Computed values

With r2SCAN with HSE06 band edges, we obtain for Al on Sc's site in rock-salt ScN (space group Fm-3m) (in the growth that favours it most) a charge-state 0 formation energy (EF at the VB maximum) of 1.28 eV.
Calculations on a hydrogen vacancy defect in C11H10Cu2I2N2S (space group P-1) (site 2i at 0.02 0.3 0.03, in equilibrium with the phases into which the crystal would decompose) with r2SCAN+rVV10 with HSE06 band edges (remark: further charges may be stable) yield a charge-state 0 formation energy (EF at the VB maximum) of 2.20 eV and a charge-state -1 formation energy (EF at the VB maximum) of 3.50 eV.
Calculations on a cobalt-for-magnesium substitution in Mg3CdTe4 (space group P-4m2) (site 2f at 0.5 0.5 0.25, in the growth that favours it most) with r2SCAN+rVV10 with HSE06 band edges yield a charge-state +2 formation energy (EF at the VB maximum) of 0.97 eV, a charge-state +1 formation energy (EF at the VB maximum) of 0.52 eV, a charge-state 0 formation energy (EF at the VB maximum) of 0.57 eV and a charge-state -1 formation energy (EF at the VB maximum) of 2.64 eV.
With r2SCAN with HSE06 band edges, we obtain for an indium vacancy defect in AgMg2InS4 (space group I-42m) (in the growth that favours it most) (remark: further charges may be stable) a charge-state +3 formation energy (EF at the VB maximum) of 1.38 eV, a charge-state +2 formation energy (EF at the VB maximum) of 1.74 eV, a charge-state +1 formation energy (EF at the VB maximum) of 1.72 eV, a charge-state 0 formation energy (EF at the VB maximum) of 3.03 eV, a charge-state -1 formation energy (EF at the VB maximum) of 4.58 eV and a charge-state -2 formation energy (EF at the VB maximum) of 6.48 eV.